First-principles data

Within hybrid DFT (HSE06), GaTaO4 (I41md) is found to have an ε∞ of 4.40, a refractive index n of 2.10, a n_max − n_min of 0.066, a sub-gap reflectivity R of 0.125 and an electronic polarizability αe of 8.25 Å³ per formula unit.
Rb₂Zn₃S₄ (Ibam, no. 72) was studied in hybrid DFT (HSE06), where its ε∞ equals 4.08, its refractive index n equals 2.02, its n_max − n_min equals 0.150, its sub-gap reflectivity R equals 0.114 and its electronic polarizability αe equals 26.1 Å³ per formula unit.
LiTaO3 (Cmcm) was studied in DFT (r2SCAN) (remark: has imaginary modes), where its ε∞ equals 4.91, its refractive index n equals 2.21, its n_max − n_min equals 0.039, its sub-gap reflectivity R equals 0.143, its electronic polarizability αe equals 7.31 Å³ per formula unit and its largest ωLO among the polar modes equals 875 cm⁻¹. In the lab, LiTaO3 (R3c) shows an electronic permittivity of 4.75 (single crystal, at 500 nm, along c, square of index near 500 nm, not long-wavelength limit), a refractive index of 2.176 (single crystal, n0) and a size of the birefringence of 0.002 (stoichiometric composition).
Within hybrid DFT (HSE06), Ag₂ZnCoF₆ (P2₁/c, no. 14) is found to have an ε∞ of 2.68, a refractive index n of 1.64, a n_max − n_min of 0.006, a sub-gap reflectivity R of 0.059 and an electronic polarizability αe of 10.7 Å³ per formula unit.
Within DFT (r2SCAN), Ca3In2P4 (Pnnm) is found to have an ε∞ of 8.88, an ionic permittivity of 10.6, a refractive index n of 2.98, a n_max − n_min of 0.094, a sub-gap reflectivity R of 0.247 and an electronic polarizability αe of 37.3 Å³ per formula unit.
Within r²SCAN and r²SCAN+rVV10, AgInGeSe₄ (I-4, no. 82) is found to have an ε∞ of 7.88, an ionic permittivity of 2.91, a refractive index n of 2.81, a n_max − n_min of 0.003, a sub-gap reflectivity R of 0.225 and an electronic polarizability αe of 30.2 Å³ per formula unit.
Within hybrid DFT (HSE06), AgMg₂AlS₄ (I-42m, no. 121) is found to have an ε∞ of 4.33, a refractive index n of 2.08, a n_max − n_min of 0.051, a sub-gap reflectivity R of 0.123 and an electronic polarizability αe of 22.1 Å³ per formula unit.
Al₂BiAs (I-42d, no. 122) was studied in hybrid DFT (HSE06), where its ε∞ equals 10.8, its refractive index n equals 3.29, its n_max − n_min equals 0.009, its sub-gap reflectivity R equals 0.285 and its electronic polarizability αe equals 19.6 Å³ per formula unit.
Within DFT (r2SCAN), SrCuScSeS2 (Cmcm) is found to have an ε∞ of 6.98, an ionic permittivity of 11.9, a refractive index n of 2.64, a n_max − n_min of 0.368, a sub-gap reflectivity R of 0.203 and an electronic polarizability αe of 20.3 Å³ per formula unit.
Within hybrid DFT (HSE06), Ca3UO6 (R-3) is found to have an ε∞ of 3.37, a refractive index n of 1.84, a n_max − n_min of 0.029, a sub-gap reflectivity R of 0.087 and an electronic polarizability αe of 16.1 Å³ per formula unit.
nickel aluminate (Imma, no. 74) was studied in PBEsol+U, where its ε∞ equals 3.64, its ionic permittivity equals 5.41, its refractive index n equals 1.91, its n_max − n_min equals 0.015, its sub-gap reflectivity R equals 0.098 and its electronic polarizability αe equals 7.44 Å³ per formula unit. When NiAl2O4 (Fd-3m) is measured, the refractive index is 1.875 (at 589 nm).
Within hybrid DFT (HSE06), Rb2Cd(SeO3)2 (R-3m) is found to have an ε∞ of 2.95, a refractive index n of 1.72, a n_max − n_min of 0.154, a sub-gap reflectivity R of 0.070 and an electronic polarizability αe of 17.7 Å³ per formula unit.
Within hybrid DFT (HSE06), Ag2HgSnTe2S2 (Fmm2) is found to have an ε∞ of 9.09, a refractive index n of 3.01, a n_max − n_min of 0.204, a sub-gap reflectivity R of 0.252 and an electronic polarizability αe of 39.8 Å³ per formula unit.
BaCu(CO₃)F₂ (P6₃/m, no. 176) was studied in r²SCAN and HSE06, where its ε∞ equals 2.85, its ionic permittivity equals 7.30, its refractive index n equals 1.69, its n_max − n_min equals 0.105, its sub-gap reflectivity R equals 0.066 and its electronic polarizability αe equals 9.03 Å³ per formula unit.
Within r²SCAN+U and HSE06, BaMn₂V₂O₈ (R-3, no. 148) is found to have an ε∞ of 4.09, an ionic permittivity of 8.01, a refractive index n of 2.02, a n_max − n_min of 0.073, a sub-gap reflectivity R of 0.114 and an electronic polarizability αe of 21.0 Å³ per formula unit.
Within r²SCAN and r²SCAN+rVV10, MgHgSe₂ (P3m1, no. 156) is found to have an ε∞ of 6.97, an ionic permittivity of 5.39, a refractive index n of 2.64, a n_max − n_min of 0.159, a sub-gap reflectivity R of 0.203 and an electronic polarizability αe of 17.5 Å³ per formula unit.
Ruddlesden-Popper Ba₂ZrS₄ was studied in r²SCAN and r²SCAN+rVV10, where its ε∞ equals 6.43, its ionic permittivity equals 30.2, its refractive index n equals 2.54, its n_max − n_min equals 0.136, its sub-gap reflectivity R equals 0.189 and its electronic polarizability αe equals 29.8 Å³ per formula unit.
SrMg2V2O8 (I41cd) was studied in DFT (r2SCAN), where its ε∞ equals 3.55, its ionic permittivity equals 9.00, its refractive index n equals 1.88, its n_max − n_min equals 0.038, its sub-gap reflectivity R equals 0.094 and its electronic polarizability αe equals 17.3 Å³ per formula unit.
Within hybrid DFT (HSE06), MnW₃(PO₄)₆ (R3, no. 146) is found to have an ε∞ of 3.63, a refractive index n of 1.90, a n_max − n_min of 0.008, a sub-gap reflectivity R of 0.097 and an electronic polarizability αe of 52.4 Å³ per formula unit.
Mg₄VO₅ (I4/m, no. 87) was studied in r²SCAN+U and HSE06, where its ε∞ equals 3.34, its ionic permittivity equals 6.17, its refractive index n equals 1.83, its n_max − n_min equals 0.031, its sub-gap reflectivity R equals 0.086 and its electronic polarizability αe equals 9.94 Å³ per formula unit.
BaSrMgSb₂ (Cmc2₁, no. 36) was studied in r²SCAN and r²SCAN+rVV10, where its ε∞ equals 8.68, its ionic permittivity equals 6.67, its refractive index n equals 2.95, its n_max − n_min equals 0.070, its sub-gap reflectivity R equals 0.243 and its electronic polarizability αe equals 30.4 Å³ per formula unit.
Within DFT (r2SCAN), potassium silicide (I4₁/acd, no. 142) is found to have an ε∞ of 6.15, an ionic permittivity of 4.22, a refractive index n of 2.48, a n_max − n_min of 0.009, a sub-gap reflectivity R of 0.181 and an electronic polarizability αe of 9.09 Å³ per formula unit.
Within DFT (r2SCAN), IrAs3 (Im-3) is found to have an ε∞ of 16.8, an ionic permittivity of 4.18, a refractive index n of 4.10, a n_max − n_min of 0.000, a sub-gap reflectivity R of 0.369 and an electronic polarizability αe of 15.5 Å³ per formula unit.
Within hybrid DFT (HSE06), Ca₂CoF₆ (P2₁/c, no. 14) is found to have an ε∞ of 2.12, a refractive index n of 1.46, a n_max − n_min of 0.023, a sub-gap reflectivity R of 0.034 and an electronic polarizability αe of 8.02 Å³ per formula unit.
orthorhombic perovskite calcium zirconate was studied in DFT (r2SCAN), where its ε∞ equals 4.27, its ionic permittivity equals 33.3, its refractive index n equals 2.07, its n_max − n_min equals 0.020, its sub-gap reflectivity R equals 0.121 and its electronic polarizability αe equals 8.02 Å³ per formula unit. In experiments on it, the refractive index is 2.05 (orthorhombic perovskite, at 589 nm, least principal value).
LiMnVF₆ (P4₂nm, no. 102) was studied in hybrid DFT (HSE06), where its ε∞ equals 2.29, its refractive index n equals 1.51, its n_max − n_min equals 0.023, its sub-gap reflectivity R equals 0.042 and its electronic polarizability αe equals 7.54 Å³ per formula unit.
Within DFT (r2SCAN), dicalcium silicate (P2₁/m, no. 11) (remark: has imaginary modes) is found to have an ε∞ of 2.97, a refractive index n of 1.72, a n_max − n_min of 0.031, a sub-gap reflectivity R of 0.071, an electronic polarizability αe of 8.67 Å³ per formula unit and a largest ωLO among the polar modes of 1025 cm⁻¹. In the lab, Ca2SiO4 (β (larnite), P21/c) shows a refractive index of 1.715 (at 589 nm). In the lab, Ca2SiO4 (β, P21/c) shows a size of the birefringence of 0.016.
potassium pentazolate (Pnma, no. 62) was studied in DFT (r2SCAN), where its ε∞ equals 2.23, its ionic permittivity equals 1.91, its refractive index n equals 1.49, its n_max − n_min equals 0.131, its sub-gap reflectivity R equals 0.039 and its electronic polarizability αe equals 6.41 Å³ per formula unit.
potassium nonahydridorhenate (P-62m, no. 189) was studied in DFT (r2SCAN), where its ε∞ equals 2.69, its ionic permittivity equals 4.24, its refractive index n equals 1.64, its n_max − n_min equals 0.003, its sub-gap reflectivity R equals 0.059 and its electronic polarizability αe equals 12.4 Å³ per formula unit.
aluminum oxide (Pna2₁, no. 33) was studied in DFT (r2SCAN), where its ε∞ equals 3.03, its ionic permittivity equals 8.32, its refractive index n equals 1.74, its n_max − n_min equals 0.010, its sub-gap reflectivity R equals 0.073 and its electronic polarizability αe equals 4.32 Å³ per formula unit. Experimentally, Al2O3 (phase not stated) has an electronic permittivity of 3.1, a refractive index of 1.76 (at 760 nm) and a size of the birefringence of 0.008.
CuAu-I ordered InGaAs₂ (P-4m2, no. 115) was studied in r²SCAN and r²SCAN+rVV10, where its ε∞ equals 12.6, its ionic permittivity equals 2.53, its refractive index n equals 3.55, its n_max − n_min equals 0.038, its sub-gap reflectivity R equals 0.314 and its electronic polarizability αe equals 19.1 Å³ per formula unit.
Within hybrid DFT (HSE06), zinc manganite (I4₁/a, no. 88) is found to have an ε∞ of 4.71, a refractive index n of 2.17, a n_max − n_min of 0.187, a sub-gap reflectivity R of 0.136 and an electronic polarizability αe of 9.90 Å³ per formula unit. Experiment gives ZnMn2O4 (I41/amd) a refractive index of 2.1 (at 589 nm, least principal value).